Relaxed structures from a DFT study of As on Ga's site near the interface of Al2O3 on cation-terminated In0.5Ga0.5As(001)

They can include metastable forms and reference structures, such as a clean host or a free molecule. Learned potentials proposed many of the starting structures, and made any amorphous part.

A periodic cell (Al58As49Ga27H2In28O98, charge -1, net moment 1 μB), relaxed in HSE06:
262
Lattice="11.849 0 0 0 11.7451 0 0.4268 0.5867 31.418" pbc="T T T"
In 6.505 5.636 0.021
In 0.508 0.085 0.094
Ga 9.084 3.114 0.055
O 7.909 10.604 0.112
Ga 2.678 3.299 0.235
In 11.427 6.606 0.269
In 6.162 0.045 0.457
Ga 2.942 9.149 0.844
Ga 8.985 9.272 0.836
As 4.401 4.72 1.516
As 10.282 4.665 1.605
As 7.66 1.803 1.654
As 7.531 7.475 1.715
As 1.7 1.668 1.828
As 1.563 7.457 1.814
As 10.574 10.757 1.891
As 4.46 10.609 1.994
In 0.055 3.2 3.132
In 5.938 3.252 3.085
Ga 9.04 0.357 3.225
Ga 8.907 6.044 3.15
Ga 3.117 6.068 3.19
In 6.021 8.953 3.294
In 0.12 9.101 3.33
Ga 3.045 0.336 3.378
As 1.705 4.615 4.633
As 7.53 4.673 4.633
As 10.342 7.472 4.58
As 7.668 10.514 4.624
As 4.484 1.78 4.72
As 10.331 1.821 4.724
As 4.36 7.576 4.73
As 1.736 10.544 4.775
Ga 9.002 8.934 6.033
In 6.067 0.225 6.139
Ga 8.944 3.301 6.118
In 0.127 6.116 6.125
In 11.898 0.25 6.167
Ga 3.043 3.188 6.174
In 5.99 6.119 6.181
Ga 3.067 9.081 6.235
As 7.542 1.886 7.545
As 10.357 10.347 7.454
As 1.649 1.736 7.642
As 4.394 4.662 7.647
As 10.353 4.686 7.621
As 1.683 7.593 7.643
As 7.591 7.616 7.61
As 4.468 10.549 7.664
As 9.221 0.549 8.827
Ga 3.05 0.281 9.088
In 11.926 3.226 9.147
Ga 3.072 6.16 9.096
Ga 8.987 6.167 9.072
In 11.897 9.046 9.082
In 5.989 3.24 9.155
In 6.098 9.136 9.171
As 1.622 10.573 10.534
As 4.424 1.722 10.589
As 1.695 4.728 10.57
As 7.616 4.734 10.581
As 4.441 7.624 10.562
As 10.334 7.587 10.601
As 7.761 10.599 10.552
As 10.351 1.896 10.745
In 6.119 0.27 11.995
Ga 3.043 3.234 12.003
Ga 3.002 9.079 11.96
In 11.911 0.28 12.089
Ga 8.985 3.351 12.133
In 6.039 6.192 12.085
In 11.95 6.157 12.09
Ga 8.906 9.031 12.051
As 4.409 10.54 13.348
As 1.659 1.828 13.495
As 7.616 1.835 13.512
As 4.424 4.673 13.493
As 10.303 10.488 13.507
As 10.376 4.731 13.634
As 7.651 7.579 13.638
As 1.67 7.674 13.553
Ga 3.086 0.289 14.754
Ga 8.994 0.313 14.893
Ga 3.059 6.143 14.931
In 5.981 9.164 14.885
In 5.968 3.212 15.018
In 11.941 3.234 15.106
Ga 9.018 6.106 15.145
In 11.809 9.022 15.065
As 1.611 10.723 16.221
As 4.505 1.493 16.348
As 7.457 10.778 16.314
As 4.504 7.589 16.381
As 10.37 1.613 16.5
As 1.774 4.726 16.494
As 7.633 4.55 16.562
As 10.401 7.483 16.72
Ga 2.901 9.072 17.415
Ga 8.761 9.135 17.512
Ga 3.075 2.93 17.638
In 6.412 6.468 17.798
In 0.419 0.519 18.006
Ga 8.869 2.84 18.015
O 1.543 8.013 18.174
In 6.098 0.411 18.269
In 0.499 6.207 18.297
O 7.385 8.176 18.401
O 1.626 2.142 18.593
O 7.855 1.505 18.939
O 4.345 3.347 18.959
H 9.65 3.712 19.042
O 2.836 10.034 19.101
O 8.762 10.175 19.139
O 3.39 6.03 19.528
O 4.368 0.714 19.608
Al 1.382 8.999 19.601
O 5.745 10.26 19.689
O 0.739 4.643 19.768
Al 4.599 4.851 19.799
O 6.083 5.849 19.794
Al 7.234 9.31 19.764
O 11.538 9.359 19.86
O 11.667 11.783 19.935
Al 1.177 2.978 20.075
Al 10.216 10.651 20.13
Al 4.067 10.803 20.147
O 11.82 6.978 20.481
Al 4.405 2.262 20.576
Al 8.044 1.488 20.751
O 11.5 2.514 20.833
O 6.306 2.221 20.908
Al 3.124 6.824 21.006
O 2.302 8.335 20.958
O 9.607 0.502 21.118
O 2.627 2.948 21.093
Al 0.485 5.53 21.25
O 7.224 8.22 21.201
Al 11.044 8.356 21.345
O 4.784 4.036 21.384
Al 6.227 6.723 21.36
O 9.626 9.551 21.418
O 8.601 3.107 21.506
Al 11.459 0.848 21.614
O 3.224 10.638 21.805
Al 10.329 3.293 21.948
Al 6.744 3.7 21.913
O 7.382 11.945 21.924
O 2.149 5.673 22
O 4.582 6.937 21.989
O 4.34 1.216 22.175
O 10.988 4.92 22.236
O 1.28 0.937 22.384
Al 3.1 4.094 22.435
O 6.963 5.45 22.358
O 9.929 7.402 22.472
Al 8.528 8.561 22.492
O 0.377 9.054 22.532
Al 2.193 9.265 22.473
Al 6.021 1.106 22.603
Al 9.023 11.496 22.796
Al 2.907 12.129 22.812
O 10.908 11.446 23.012
O 11.042 2.342 23.266
O 6.562 2.704 23.358
Al 10.308 6.04 23.491
O 1.639 3.754 23.608
O 2.918 8.11 23.629
O 4.186 4.764 23.698
O 8.584 9.97 23.661
Al 1.062 2.071 23.783
Al 3.839 6.569 23.801
O 7.639 7.695 23.833
Al 11.842 10.231 23.812
O 8.886 1.159 23.947
Al 7.306 5.997 24.044
O 1.822 10.333 24.07
O 8.981 5.188 24.247
O 6.212 0.467 24.372
O 2.828 1.29 24.357
O 11.781 6.365 24.441
Al 7.381 1.773 24.582
Al 1.213 5.115 24.721
O 5.311 6.824 24.73
Al 10.341 1.693 24.911
Al 8.207 8.949 25.089
Al 2.429 8.979 25.09
O 12.121 1.461 25.231
Al 5.066 4.661 25.239
O 6.824 4.796 25.243
O 2.655 5.952 25.244
O 11.055 9.564 25.233
O 6.386 9.557 25.391
O 9.507 7.575 25.552
Al 8.561 4.151 25.719
Al 11.429 7.775 25.704
O 10.266 3.37 25.8
Al 3.728 1.471 25.878
Al 5.426 8.171 25.889
Al 6.121 11.24 25.856
O 7.873 2.524 26.035
O 4.649 3.039 25.961
O 1.273 8.317 26.208
O 3.755 8.763 26.206
O 9.782 0.511 26.282
O 1.062 4.312 26.302
O 4.618 11.824 26.536
O 8.624 9.712 26.679
Al 10.316 10.516 26.689
Al 0.778 1.051 26.829
O 4.546 5.369 26.891
Al 2.643 5.112 27.009
O 2.429 1.488 27.116
Al 11.457 3.664 27.094
O 11.162 6.57 27.05
Al 9.399 6.663 27.053
O 6.595 7.48 27.074
O 12.13 11.181 27.055
O 6.988 12.062 27.209
O 8.724 5.067 27.253
Al 8.49 1.31 27.376
Al 2.631 8.096 27.584
Al 4.868 3.675 27.729
O 11.587 2.063 27.867
O 1.944 6.457 27.973
Al 7.658 8.854 28.021
Al 5.613 6.345 28.116
O 3.121 3.815 28.196
O 10.855 9.456 28.193
Al 12.135 6.205 28.444
O 4.191 7.566 28.391
O 6.085 9.709 28.426
Al 5.452 12.128 28.352
O 4.935 2.106 28.463
O 8.708 2.694 28.517
O 6.256 4.638 28.471
O 8.886 7.483 28.459
Al 0.41 10.396 28.595
Al 7.991 4.248 28.717
O 11.779 4.493 28.682
O 2.003 9.527 28.671
Al 3.107 1.957 28.753
O 9.287 12.093 28.833
O 3.749 11.905 29.134
Al 10.678 1.342 29.244
Al 10.018 8.487 29.446
Al 5.221 8.567 29.411
O 8.476 9.536 29.485
O 6.197 7.115 29.738
O 11.469 7.195 29.669
O 11.823 11.73 29.724
Al 3.062 10.478 29.751
Al 8.111 11.188 29.774
O 6.548 12.036 29.827
O 1.735 2.114 29.901
Al 0.659 3.521 30.015
O 8.307 4.76 30.433
O 10.907 2.653 30.536
O 4.207 9.375 30.564
H 4.139 3.228 30.675
O 1.513 4.632 31.052
O 10.462 8.799 31.168
O 2.18 10.771 31.237

A periodic cell (Al58As49Ga27H2In28O98, charge -1, net moment 1 μB), relaxed in HSE06:
262
Lattice="11.849 0 0 0 11.7451 0 0.4268 0.5867 31.418" pbc="T T T"
In 6.502 5.642 0.028
In 0.506 0.088 0.098
Ga 9.072 3.116 0.063
O 7.883 10.589 0.123
Ga 2.672 3.302 0.245
In 11.409 6.606 0.275
In 6.146 0.049 0.463
Ga 2.928 9.151 0.845
Ga 8.969 9.265 0.847
As 4.391 4.728 1.516
As 10.266 4.671 1.619
As 7.649 1.804 1.657
As 7.525 7.465 1.741
As 1.695 1.668 1.84
As 1.548 7.46 1.815
As 10.563 10.758 1.881
As 4.434 10.617 1.998
In 11.889 3.199 3.136
In 5.922 3.256 3.088
Ga 9.037 0.354 3.228
Ga 8.892 6.032 3.191
Ga 3.102 6.071 3.19
In 6.004 8.966 3.291
In 0.102 9.105 3.324
Ga 3.029 0.336 3.406
As 1.685 4.623 4.633
As 10.326 7.497 4.603
As 7.62 10.551 4.616
As 4.48 1.783 4.731
As 10.293 1.849 4.725
As 7.521 4.636 4.662
As 4.343 7.587 4.722
As 1.691 10.548 4.8
Ga 8.949 8.984 6.004
In 0.109 6.117 6.135
In 11.864 0.302 6.164
In 6.152 0.365 6.202
Ga 3.038 3.201 6.163
Ga 8.825 3.195 6.21
In 5.973 6.115 6.159
Ga 3.056 9.087 6.234
As 10.346 10.351 7.46
As 1.656 1.735 7.642
As 4.414 4.641 7.642
As 10.321 4.672 7.596
As 1.708 7.566 7.644
As 7.606 7.599 7.584
As 4.47 10.596 7.602
As 7.803 1.626 7.765
In 6.106 3.149 8.985
In 6.025 9.084 9.047
Ga 3.067 0.27 9.091
In 11.898 3.218 9.107
Ga 3.082 6.119 9.096
Ga 8.996 6.151 9.078
In 11.929 9.044 9.069
As 9.669 11.369 9.715
As 4.443 1.78 10.52
As 7.582 4.724 10.539
As 1.644 10.571 10.534
As 1.674 4.7 10.561
As 4.441 7.61 10.559
As 10.351 7.589 10.584
As 10.345 1.885 10.745
As 7.596 10.445 10.674
Ga 3.018 9.082 11.947
In 6.069 0.38 12.009
Ga 3.054 3.23 11.982
In 11.937 0.293 12.081
Ga 8.969 3.383 12.082
In 6.043 6.172 12.064
In 11.96 6.157 12.079
Ga 8.961 8.976 12.102
As 4.437 10.537 13.338
As 1.699 1.821 13.499
As 7.649 1.852 13.505
As 4.426 4.671 13.482
As 1.685 7.673 13.544
As 10.326 10.494 13.504
As 10.385 4.716 13.613
As 7.648 7.547 13.646
Ga 3.117 0.284 14.758
Ga 9.006 0.304 14.89
Ga 3.066 6.14 14.924
In 5.998 9.159 14.889
In 5.98 3.218 15.007
In 11.96 3.226 15.088
Ga 9.038 6.09 15.139
In 11.827 9.02 15.061
As 1.627 10.723 16.217
As 4.526 1.499 16.35
As 7.467 10.779 16.313
As 4.511 7.587 16.377
As 10.382 1.614 16.49
As 1.779 4.727 16.488
As 7.643 4.551 16.557
As 10.412 7.48 16.711
Ga 2.91 9.069 17.416
Ga 8.77 9.132 17.507
Ga 3.082 2.932 17.635
In 6.419 6.468 17.797
In 0.429 0.52 18.001
Ga 8.882 2.838 18.011
O 1.549 8.013 18.172
In 6.106 0.414 18.273
In 0.508 6.206 18.297
O 7.392 8.177 18.396
O 1.633 2.144 18.59
O 7.864 1.507 18.935
O 4.349 3.349 18.957
H 9.661 3.712 19.036
O 2.844 10.032 19.1
O 8.77 10.174 19.133
O 3.392 6.031 19.527
O 4.371 0.715 19.608
Al 1.387 8.999 19.6
O 5.753 10.264 19.685
O 0.743 4.642 19.766
Al 4.601 4.852 19.799
O 6.086 5.85 19.792
Al 7.242 9.311 19.76
O 11.544 9.36 19.859
O 11.671 11.786 19.928
Al 1.182 2.978 20.074
Al 10.222 10.651 20.127
Al 4.073 10.804 20.147
O 11.824 6.978 20.477
Al 4.409 2.263 20.576
Al 8.049 1.49 20.75
O 11.505 2.514 20.832
O 6.31 2.222 20.904
Al 3.127 6.824 21.006
O 2.305 8.336 20.958
O 9.611 0.502 21.115
O 2.631 2.948 21.092
Al 0.487 5.53 21.249
O 7.228 8.22 21.196
Al 11.048 8.355 21.343
O 4.788 4.036 21.383
Al 6.231 6.724 21.359
O 9.629 9.549 21.412
O 8.606 3.108 21.504
Al 11.464 0.848 21.612
O 3.228 10.639 21.804
Al 10.333 3.293 21.949
Al 6.747 3.7 21.912
O 7.387 11.946 21.921
O 2.152 5.673 21.998
O 4.585 6.937 21.988
O 4.345 1.216 22.174
O 10.991 4.921 22.235
O 1.283 0.938 22.383
Al 3.101 4.094 22.436
O 6.966 5.45 22.355
O 9.932 7.402 22.469
Al 8.532 8.56 22.489
O 0.38 9.053 22.531
Al 2.195 9.266 22.472
Al 6.026 1.105 22.605
Al 9.026 11.497 22.795
Al 2.91 12.13 22.812
O 10.912 11.444 23.007
O 11.044 2.341 23.266
O 6.567 2.703 23.356
Al 10.31 6.041 23.491
O 1.64 3.754 23.608
O 2.92 8.11 23.629
O 4.188 4.765 23.697
O 8.587 9.97 23.657
Al 1.063 2.071 23.785
Al 3.839 6.57 23.802
O 7.639 7.696 23.829
Al 11.844 10.23 23.812
O 8.891 1.158 23.948
Al 7.307 5.997 24.043
O 1.824 10.334 24.068
O 8.981 5.189 24.245
O 6.216 0.466 24.372
O 2.829 1.292 24.357
O 11.781 6.366 24.441
Al 7.385 1.772 24.583
Al 1.213 5.115 24.723
O 5.311 6.825 24.73
Al 10.341 1.696 24.916
Al 2.43 8.98 25.089
Al 8.207 8.95 25.087
O 12.121 1.462 25.233
Al 5.065 4.664 25.241
O 6.824 4.797 25.242
O 2.655 5.952 25.243
O 11.055 9.566 25.232
O 6.386 9.559 25.39
O 9.507 7.577 25.549
Al 8.561 4.153 25.72
Al 11.429 7.776 25.704
O 10.267 3.374 25.801
Al 3.726 1.475 25.881
Al 5.426 8.174 25.89
Al 6.12 11.241 25.858
O 7.874 2.525 26.034
O 4.647 3.043 25.962
O 1.273 8.318 26.206
O 3.755 8.765 26.206
O 9.78 0.514 26.288
O 1.062 4.314 26.304
O 4.617 11.827 26.535
O 8.623 9.714 26.676
Al 10.315 10.518 26.69
Al 0.775 1.054 26.833
O 4.545 5.373 26.892
Al 2.641 5.115 27.011
O 2.426 1.493 27.118
Al 11.456 3.668 27.098
O 11.161 6.574 27.052
Al 9.398 6.667 27.053
O 6.593 7.483 27.075
O 12.129 11.183 27.056
O 6.986 12.065 27.211
O 8.723 5.071 27.253
Al 8.487 1.313 27.382
Al 2.63 8.099 27.586
Al 4.866 3.679 27.731
O 11.583 2.066 27.869
O 1.942 6.461 27.974
Al 7.655 8.859 28.02
Al 5.612 6.35 28.119
O 3.119 3.819 28.198
O 10.852 9.46 28.195
Al 12.133 6.211 28.448
O 4.189 7.569 28.393
O 6.08 9.712 28.424
Al 5.449 12.131 28.354
O 4.932 2.109 28.464
O 8.705 2.702 28.515
O 6.254 4.643 28.473
O 8.883 7.487 28.457
Al 0.407 10.4 28.598
Al 7.989 4.255 28.72
O 11.778 4.498 28.685
O 2.001 9.53 28.669
Al 3.104 1.962 28.757
O 9.279 12.101 28.845
O 3.745 11.909 29.134
Al 10.675 1.346 29.25
Al 10.012 8.491 29.447
Al 5.219 8.572 29.414
O 8.472 9.541 29.481
O 6.196 7.121 29.741
O 11.466 7.202 29.671
O 11.82 11.734 29.725
Al 3.059 10.481 29.751
Al 8.103 11.19 29.783
O 6.54 12.039 29.831
O 1.729 2.118 29.902
Al 0.653 3.525 30.022
O 8.305 4.766 30.435
O 10.9 2.66 30.54
O 4.203 9.38 30.567
H 4.126 3.223 30.681
O 1.506 4.633 31.06
O 10.444 8.795 31.172
O 2.17 10.771 31.232

A periodic cell (Al58As49Ga27H2In28O98, charge -2), relaxed in HSE06:
262
Lattice="11.849 0 0 0 11.7451 0 0.4268 0.5867 31.418" pbc="T T T"
In 6.492 5.645 0.035
In 0.495 0.087 0.108
Ga 9.071 3.121 0.061
O 7.908 10.621 0.109
Ga 2.675 3.312 0.241
In 11.418 6.618 0.274
In 6.155 0.052 0.465
Ga 8.976 9.284 0.841
Ga 2.938 9.16 0.853
As 4.391 4.727 1.521
As 10.27 4.675 1.598
As 7.647 1.814 1.66
As 7.508 7.503 1.707
As 1.682 1.683 1.822
As 1.556 7.468 1.815
As 10.566 10.761 1.898
As 4.446 10.624 2.005
In 0.044 3.215 3.137
In 5.906 3.243 3.109
Ga 8.889 6.066 3.132
Ga 9.031 0.366 3.233
Ga 3.106 6.078 3.2
In 6.013 8.974 3.317
In 0.102 9.097 3.341
Ga 3.013 0.351 3.385
As 1.694 4.626 4.638
As 7.511 4.704 4.601
As 10.327 7.466 4.58
As 7.663 10.537 4.636
As 4.46 1.758 4.732
As 10.309 1.853 4.723
As 4.342 7.593 4.737
As 1.696 10.557 4.788
Ga 9.003 8.96 6.035
Ga 8.922 3.364 6.11
In 0.119 6.124 6.136
In 6.119 0.263 6.197
In 11.897 0.316 6.185
Ga 3.04 3.191 6.171
In 5.984 6.128 6.184
Ga 3.047 9.102 6.25
As 7.576 1.938 7.507
As 10.395 10.339 7.465
As 4.381 4.671 7.646
As 10.368 4.688 7.632
As 7.601 7.619 7.605
As 1.642 1.77 7.674
As 1.665 7.604 7.655
As 4.46 10.566 7.654
As 8.533 11.495 8.604
Ga 3.046 0.277 9.088
In 6.034 3.261 9.111
Ga 3.012 6.113 9.1
Ga 8.979 6.155 9.07
In 6.035 9.077 9.134
In 11.927 9.066 9.146
In 11.797 3.112 9.223
As 10.112 1.592 10.513
As 4.455 1.732 10.556
As 1.638 4.65 10.553
As 7.645 4.72 10.594
As 4.387 7.565 10.558
As 10.348 7.569 10.61
As 1.637 10.601 10.579
As 7.605 10.349 10.747
In 6.112 0.304 12.03
In 11.851 0.37 12.015
Ga 3.047 3.212 11.985
Ga 9.125 3.248 12.005
Ga 3.005 9.061 11.961
In 11.962 6.12 12.095
In 6.047 6.175 12.064
Ga 8.984 8.953 12.161
As 4.411 10.527 13.353
As 1.66 1.807 13.482
As 7.666 1.848 13.491
As 4.432 4.655 13.479
As 10.355 10.495 13.52
As 10.372 4.684 13.613
As 1.673 7.655 13.557
As 7.648 7.526 13.676
Ga 3.076 12.014 14.745
Ga 8.998 0.296 14.878
Ga 3.071 6.125 14.919
In 5.994 9.157 14.884
In 5.987 3.189 14.988
In 11.957 3.224 15.084
Ga 9.028 6.049 15.144
In 11.825 9.006 15.075
As 1.62 10.709 16.236
As 4.506 1.485 16.334
As 7.473 10.765 16.318
As 4.512 7.578 16.378
As 10.378 1.606 16.491
As 1.785 4.713 16.488
As 7.629 4.521 16.57
As 10.401 7.457 16.718
Ga 2.913 9.058 17.42
Ga 8.774 9.121 17.513
Ga 3.083 2.923 17.63
In 6.423 6.459 17.788
In 0.42 0.519 17.998
Ga 8.881 2.829 18.009
In 6.1 0.414 18.25
O 1.555 7.998 18.182
In 0.496 6.197 18.273
O 7.392 8.166 18.404
O 1.636 2.136 18.597
O 7.861 1.499 18.94
O 4.348 3.341 18.962
H 9.661 3.695 19.044
O 2.84 10.023 19.11
O 8.766 10.165 19.146
O 3.399 6.027 19.532
O 4.373 0.708 19.614
Al 1.384 8.989 19.602
O 5.743 10.245 19.698
O 0.744 4.644 19.766
Al 4.607 4.848 19.795
O 6.091 5.845 19.795
Al 7.234 9.304 19.759
O 11.542 9.356 19.865
O 11.669 11.78 19.936
Al 1.183 2.979 20.07
Al 10.22 10.647 20.128
Al 4.072 10.796 20.147
O 11.826 6.983 20.495
Al 4.407 2.259 20.571
Al 8.047 1.486 20.747
O 11.508 2.513 20.835
O 6.309 2.22 20.909
Al 3.131 6.824 21.005
O 2.305 8.334 20.967
O 9.611 0.504 21.119
O 2.629 2.948 21.096
Al 0.492 5.531 21.246
O 7.231 8.218 21.202
O 4.79 4.036 21.384
Al 6.231 6.722 21.356
Al 11.049 8.357 21.351
O 9.634 9.557 21.429
O 8.605 3.107 21.506
Al 11.464 0.843 21.606
O 3.227 10.641 21.812
Al 10.333 3.292 21.945
Al 6.745 3.7 21.909
O 7.386 11.945 21.924
O 2.156 5.675 22.002
O 4.587 6.941 21.992
O 4.343 1.222 22.177
O 10.993 4.92 22.232
O 1.281 0.937 22.385
Al 3.104 4.095 22.434
O 6.969 5.45 22.356
O 9.928 7.403 22.476
Al 8.529 8.563 22.493
O 0.379 9.057 22.539
Al 2.194 9.269 22.476
Al 6.026 1.109 22.598
Al 9.027 11.495 22.793
Al 2.91 12.135 22.811
O 10.911 11.45 23.016
O 11.043 2.351 23.271
O 6.566 2.706 23.356
Al 10.315 6.038 23.486
O 1.64 3.756 23.608
O 2.918 8.114 23.634
O 4.187 4.769 23.697
O 8.581 9.971 23.664
Al 1.06 2.074 23.782
Al 3.836 6.573 23.797
O 7.635 7.696 23.834
Al 11.843 10.235 23.817
O 8.89 1.159 23.945
Al 7.321 5.994 24.038
O 1.821 10.337 24.077
O 8.988 5.187 24.246
O 6.215 0.469 24.369
O 2.828 1.297 24.356
O 11.78 6.367 24.442
Al 7.385 1.774 24.577
Al 1.212 5.115 24.721
O 5.298 6.825 24.74
Al 10.341 1.696 24.911
Al 2.425 8.982 25.094
Al 8.201 8.951 25.09
O 12.121 1.462 25.231
Al 5.066 4.683 25.241
O 6.826 4.806 25.243
O 2.651 5.953 25.244
O 11.052 9.567 25.235
O 6.379 9.56 25.39
O 9.502 7.579 25.555
Al 8.561 4.154 25.723
Al 11.424 7.777 25.706
O 10.265 3.373 25.804
Al 3.728 1.483 25.877
Al 5.42 8.175 25.894
Al 6.118 11.245 25.855
O 7.872 2.527 26.029
O 4.647 3.053 25.959
O 1.268 8.319 26.21
O 3.749 8.77 26.212
O 9.779 0.515 26.282
O 1.058 4.315 26.303
O 4.617 11.833 26.531
O 8.618 9.718 26.677
Al 10.311 10.521 26.689
Al 0.777 1.054 26.83
O 4.541 5.38 26.895
Al 2.638 5.118 27.009
O 2.427 1.496 27.113
Al 11.455 3.667 27.097
O 11.158 6.574 27.053
Al 9.395 6.669 27.058
O 6.59 7.486 27.077
O 12.13 11.184 27.055
O 6.986 12.067 27.207
O 8.719 5.074 27.255
Al 8.486 1.318 27.377
Al 2.626 8.101 27.59
Al 4.862 3.683 27.727
O 11.581 2.063 27.864
O 1.938 6.462 27.974
Al 7.651 8.863 28.022
Al 5.608 6.354 28.123
O 3.116 3.821 28.192
O 10.849 9.462 28.191
O 4.184 7.572 28.396
O 6.075 9.714 28.422
Al 5.448 12.134 28.353
O 4.929 2.112 28.458
O 8.686 2.704 28.511
O 6.248 4.647 28.471
Al 12.13 6.21 28.45
O 8.88 7.493 28.46
Al 0.406 10.399 28.596
Al 7.981 4.258 28.723
O 11.774 4.497 28.683
O 1.999 9.532 28.673
Al 3.102 1.964 28.754
O 9.286 12.105 28.833
O 3.744 11.91 29.128
Al 10.685 1.34 29.249
Al 10.011 8.497 29.448
Al 5.216 8.575 29.415
O 8.47 9.55 29.479
O 6.193 7.124 29.739
O 11.464 7.207 29.668
O 11.822 11.728 29.724
Al 3.057 10.487 29.756
Al 8.108 11.202 29.777
O 6.541 12.043 29.827
O 1.724 2.117 29.891
Al 0.653 3.525 30.021
O 8.297 4.77 30.433
O 10.9 2.656 30.532
O 4.203 9.385 30.566
H 4.125 3.23 30.673
O 1.512 4.643 31.042
O 10.455 8.813 31.166
O 2.177 10.782 31.239
